Simulation summary

GFN1-xTB (tight binding) run on ZrNb₃Se₈ [R3̄m, no. 166], (0001)-plane biaxial strain: -2.4% (remark: doubtful: it relaxed to a cell whose proportions differ from the given one's by over 8%) finished: density of states within about 0.4 eV of the Fermi level = 1.010 states/eV per atom, energy relative to the unstrained cell = 3.809 meV/atom, mean in-plane stress, positive in tension = -1.600 GPa
DSH run on double perovskite LiLa₂NbO₆ finished: theoretical smallest direct gap = 6.405 eV
MS-PBEl run on Pb₅SnS₅Se [Pm, no. 6] finished: volume = 27.2 Å³ per atom
PBEsol+DMFT run on VW3 [Immm], -2.4% biaxial strain in the (010) plane finished: largest lasting moment of a d shell in the paramagnet = 0.075 μB, largest instantaneous moment of a d shell = 1.775 μB, mass enhancement of the quasiparticles = 1.066
PET-OMat-S (machine-learned potential) run on Ta₂Mo₂AgCu₃ [P4mm, no. 99] (remark: without LO-TO splitting) finished: highest zone-center phonon = 227 cm⁻¹
mBJ run on Cu₂CdSiS₂Se₂ [C2, no. 5] finished: hole mass (harmonic mean over directions) = 0.759 m_e
optPBE-vdW run on aluminum orthoniobate (AlNbO₄) [P2₁2₁2, no. 18], (100)-plane biaxial strain: +0.5% finished: energy relative to the unstrained cell = 0.470 meV/atom, mean in-plane stress, positive in tension = 1.681 GPa
PBEsol+SOC run on C15 ZrMn2 [Fd-3m] (remark: doubtful) finished: magnetic moment = 0.46 μB per atom
SevenNet-l3i5 (machine-learned potential) run on YFeCo [Imma] finished: volume = 16.1 Å³ per atom
SCAN+rVV10 run on Hf₃B₂N [P3̄m1, no. 164], under uniaxial strain of +1.2% in the [0001] direction finished: density of states within about 0.2 eV of the Fermi level = 0.276 states/eV per atom
PBEsol+D3(BJ) run on In₃AlP₂Sb₂ [Amm2, no. 38] (remark: doubtful: it includes the strain energy of another functional's geometry) finished: energy relative to the Cmm2 order = 5.520 meV/atom
HSE06 run on MnNi₅ [Imm2, no. 44] (remark: not the ground state) finished: theoretical band gap = 0.00 eV
PET-MAD-S 1.6 (machine-learned potential) run on Cu₄Al₃ [R3, no. 146] finished: lowest optical phonon at the zone centre (negative if imaginary) = 94.00 cm⁻¹
MS0 run on Mo₄Ru₃Ni₃ [P3m1, no. 156] (remark: doubtful: it includes the strain energy of another functional's geometry) finished: formation energy = 0.27 eV per atom
revTPSS run on Mn₂Pt₃ [I4/mmm, no. 139] (remark: not the ground state; doubtful: it includes the strain energy of another functional's geometry) finished: formation energy = -0.31 eV per atom
r2SCAN run on GaB₂NP₂ [P3m1, no. 156] finished: formation energy = -0.51 eV per atom